Simulation summary

formula, case, theory, remark, result
bare monoclinic ZrO2(-111), "ordered monolayer of the sulfonic acid C4H10O3S (R-SO3H → RSO3* + H*, R = butyl, H* on a surface anion), 2.25 molecules per nm², 1 per cell", rev-vdW-DF2, this kind of calculation missed its lab check; such changes were mostly too negative, "work function change upon coating (vacuum level shift, no band bending) -1.27 eV"
"p(2×2)-O/Ir(111) (0.25 ML, fcc hollow)", "O atom (in C3CoNO4; bonded to C and Co) of reacted Co(CO)3(NO) (split into C2CoNO3 (on Ir) and CO (on Ir and O)), coverage 0.98 × 10¹⁴ cm⁻²", RPBE ΔSCF on r2SCAN+rVV10 geometries, "its lab check passed, but had no case like this; other products may be lower", "E_B(O 1s) (E_F = 0, calibrated to one experimental line) 530.79 eV"
t-hafnium(IV) oxide, Co atom occupying a Hf lattice site (CoHf), DD-RSH-CAM, -, "r_min(Co–O), charge state q = -2 2.07 angstrom; displacement of Co from the lattice site in charge state -2 0.02 angstrom; r_min(Co–O), charge state q = -3 2.02 angstrom; displacement of Co from the lattice site in charge state -3 0.03 angstrom; r_min(Co–O), charge state q = -4 2.04 angstrom; displacement of Co from the lattice site in charge state -4 1.20 angstrom"
amorphous phase of In-Ga-Zn-O with 2:1:1 cation stoichiometry, "In atom (bonded to 5 O; 3.97 Å from the defect) at an O vacancy holding one H (charge -1; as H on metal; the missing O was bonded to 1 In, 2 Ga and 1 Zn; nearest metals Ga at 1.6 Å, Ga at 1.6 Å, Zn at 2.1 Å, In at 2.1 Å and In at 3.7 Å)", DFT (r2SCAN), "such values missed their lab check, which had only other elements; a learned potential made the glass; it may ionize in a larger cell; metals trap two of the electrons, and in HSE06 such forms are almost never as stable as charge +1", nuclear quadrupole interaction constant C_Q(¹¹⁵In) 201 MHz; electric-field-gradient (EFG) asymmetry η 0.54